First-principles data

## InGaN2 (space group Pmc21)
LDA results
unit cell dimension a: 3.310 Å
lattice constant b: 5.795 Å
c: 5.408 Å
mass density: 6.805 g cm⁻³
mean NN distance: 1.982 Å
average distance from Ga to its 4 nearest neighbors: 1.946 Å

## naquite (FeSi)
r2SCAN results
unit cell dimension a: 4.405 Å
measured: a = 4.476 Å (FeSi type (B20))